At the r2SCAN molecular dynamics level, a recoiling Si atom in Si (Fd-3m) (bonded to 4 Si, 144-atom cell at 0 K, kicked along [1 0.47 0.85], 16° from pointing at a bonded neighbour, on a line that passes 0.7 Å from the Si atom 2.3 Å ahead, one trajectory after a recoil of 14.3 eV) shows a PKA displacement at t = 3.43 fs of 0.34 Å, a PKA displacement at t = 5.83 fs of 0.56 Å, a PKA displacement at t = 8.54 fs of 0.77 Å, a PKA displacement at t = 12.15 fs of 0.96 Å, a PKA displacement at t = 17.55 fs of 1.09 Å and a PKA displacement at t = 25.17 fs of 1.19 Å.
According to r2SCAN molecular dynamics, a primary knock-on germanium atom in ordered Si0.5Ge0.5 (#216) (one simulation of a primary knock-on atom with 4 bonds to silicon, 0 K cell of 144 atoms, launched with 11.9 eV roughly 3° off [-1-1-1] and 3° from head-on toward a bonded neighbor, launch line passing 0.1 Å from the silicon atom 2.4 Å ahead) has a PKA displacement at t = 7.07 fs of 0.39 Å, a PKA displacement at t = 9.2 fs of 0.50 Å, a PKA displacement at t = 13.92 fs of 0.71 Å, a PKA displacement at t = 19.23 fs of 0.89 Å, a PKA displacement at t = 26.51 fs of 1.04 Å and a PKA displacement at t = 40.28 fs of 1.21 Å.
According to r2SCAN molecular dynamics, a primary knock-on nitrogen atom in AlN (#186) (WZ, PKA coordinated by 4 Al, 192 atoms, 0 K, recoil ≈3° off a bond axis and away from that neighbor, 68° to a PKA→bonded neighbor vector, 106° to c, impact parameter b = 1.4 Å for N 4.1 Å downrange, single run, E_PKA = 22.6 eV) has a PKA displacement at t = 2.55 fs of 0.45 Å, a PKA displacement at t = 3.83 fs of 0.66 Å, a PKA displacement at t = 5.14 fs of 0.87 Å, a PKA displacement at t = 7.88 fs of 1.30 Å, a PKA displacement at t = 11.63 fs of 1.80 Å and a PKA displacement at t = 17.96 fs of 2.53 Å.
According to r2SCAN molecular dynamics, a primary knock-on oxygen atom in MgO (#225) (one simulation of a primary knock-on atom with 6 bonds to magnesium, 0 K cell of 184 atoms, launched with 67.5 eV roughly 3° off [111] and 53° from head-on toward a bonded neighbor, launch line passing 0.2 Å from the magnesium atom 3.6 Å ahead) has a PKA displacement at t = 2.76 fs of 0.78 Å, a PKA displacement at t = 3.96 fs of 1.11 Å, a PKA displacement at t = 5.61 fs of 1.55 Å, a PKA displacement at t = 8.2 fs of 2.19 Å, a PKA displacement at t = 12.21 fs of 2.82 Å and a PKA displacement at t = 18.66 fs of 2.79 Å.
At the r2SCAN molecular dynamics level, a primary knock-on oxygen atom in SiO2 (α-quartz lattice, CN = 2 (Si), N_atoms = 180, T = 0 K, angle of recoil to [11-20] ≈ 3°, to an outward bond vector = 22°, impact parameter b = 0.3 Å for O at 4.9 Å along the recoil direction, E_PKA = 39.1 eV, single run) shows a PKA displacement at t = 314.23 fs of 4.22 Å and a PKA displacement at t = 468.65 fs of 3.62 Å.
According to r2SCAN molecular dynamics, a primary knock-on oxygen atom in HfO2 (monoclinic baddeleyite structure, axes a < b < c, β = 99°, bonded to 4 Hf, 192-atom cell at 0 K, kicked along [0.99 -1 -0.94], 71° from pointing at a bonded neighbour, on a line that passes 0.1 Å from the O atom 3.6 Å ahead, one trajectory after a recoil of 14.3 eV) (remark: may be off, as a trajectory didn't conserve energy well) has a PKA displacement at t = 29.58 fs of 2.62 Å, a PKA displacement at t = 42.85 fs of 3.02 Å, a PKA displacement at t = 62.94 fs of 3.12 Å, a PKA displacement at t = 92.5 fs of 3.06 Å, a PKA displacement at t = 141.25 fs of 3.27 Å and a PKA displacement at t = 208.75 fs of 3.37 Å.
According to r2SCAN molecular dynamics, a primary knock-on carbon atom in SiC (#216) (E_PKA = 18.8 eV, one run, T = 0 K, 184 atoms, CN = 4 (Si), initial velocity ≈3° off [100] and 52° off the PKA→bonded neighbor vector, impact parameter b = 0.2 Å to C 4.3 Å ahead) has a PKA displacement at t = 2.59 fs of 0.44 Å, a PKA displacement at t = 3.24 fs of 0.55 Å, a PKA displacement at t = 5.26 fs of 0.84 Å, a PKA displacement at t = 7.49 fs of 1.13 Å, a PKA displacement at t = 10.99 fs of 1.51 Å and a PKA displacement at t = 16.26 fs of 2.03 Å.
According to r2SCAN molecular dynamics, a primary knock-on nitrogen atom in Si3N4 (β-Si3N4 structure, on a threefold axis, bonded to 3 Si, 182-atom cell at 0 K, kicked along [-0.81 1 -0.19 -0.42], 18° from pointing at a bonded neighbour, on a line that passes 0.6 Å from the Si atom 1.6 Å ahead, one trajectory after a recoil of 32.6 eV) has a PKA displacement at t = 291.49 fs of 3.00 Å.
According to r2SCAN molecular dynamics, a primary knock-on oxygen atom in Al2O3 (corundum structure, PKA coordinated by 4 Al, 190-atom supercell at 0 K, recoil direction [0.96 -1 0.04 0.74], 29° from the direction to a bonded neighbor, impact parameter 0.8 Å with the O atom 2.6 Å ahead, single trajectory, PKA energy 46.9 eV) has a PKA displacement at t = 28.35 fs of 2.37 Å, a PKA displacement at t = 42.49 fs of 2.45 Å, a PKA displacement at t = 63.22 fs of 2.77 Å, a PKA displacement at t = 92.59 fs of 2.77 Å, a PKA displacement at t = 139.61 fs of 2.69 Å and a PKA displacement at t = 211.01 fs of 2.94 Å.